DFT results

CoPtNi6 (P4/mmm) by PET-OMat-S (machine-learned potential) => K0 203 GPa
rutile iridium dioxide by r2SCAN meta-GGA => K0 298 GPa